VASP (PBEsol, Makov-Payne) predicts that HfO2:La,Y with a 3-fold VO beside both dopants (Δμ(O) = −4 eV) has a depth of the first electron of 1.01 eV, an optical depth of the first electron of 1.86 eV, a correlation energy U of 0.950 eV and a binding energy of 1.74 eV.